Compound; Space group; Case; Theory; Result
TiLa2MgO6; C2/m; -; r²SCAN+D3(BJ); theoretical band gap 3.71 eV
ZnCs4P2; R-3m; -; r²SCANh; V/N 43.2 A^3/atom
CoAlSi; P21/m; at 6 GPa; MACE-MPA-0 (machine-learned potential); V/N 13.2 A^3/atom
SbTe5; P2/m; -; PBEsol; density of electronic states g(E) within roughly 0.2 eV on either side of the Fermi level 0.495 states/eV per atom
Ru3Nb; P63/mmc; lattice fixed to that of WRu3; r2SCAN; "nearest-neighbor distance averaged over all atoms 2.680 Å; average nearest-neighbor distance at the 12-coordinate Nb site 2.711 Å"
CdSbAs; P3m1; -; PBEsol; "C13 43.36 GPa; C33 77.42 GPa; C44 32.29 GPa; ν_VRH 0.310; polycrystalline longitudinal sound velocity 3.471 km/s; polycrystalline shear wave velocity 1.822 km/s"
Sr2GeO4; P21/c; -; PET-MAD-S 1.6+D3(BJ) (machine-learned potential); V/N 14.7 A^3/atom
TiTaPtAl5; Pmm2; -; PET-OMat-S (machine-learned potential); K0 129 GPa
Ag3Ni2La; P6/mmm; -; r²SCAN+rVV10; heat of formation -0.06 eV/atom
MgPtPdGa; Pmmm; -; r2SCAN; heat of formation -0.76 eV/atom
ordered LiSe0.75S0.25; P3m1; -; r2SCAN; heat of formation -1.02 eV/atom
PbSn4GeS2Te4; Cm; -; PBEsol; V/N 28.3 A^3/atom